When tetragonal AgTlSe2 (I-4m2) is calculated with r2SCAN+rVV10, the formation enthalpy is -0.03 eV per atom.

When orthorhombic Pb3ZrTi2O9 (Cmmm) is calculated with r²SCAN, the formation enthalpy is -2.56 eV per atom.

When tetragonal ScTaO4 (P-4m2) is calculated with SCAN (remark: doubtful: it includes the strain energy of another functional's geometry), the formation enthalpy is -3.37 eV per atom.

When rhombohedral In2AlBZrO6 (R3m) is calculated with MACE-MPA-0 (machine-learned potential), the formation enthalpy is -2.27 eV per atom.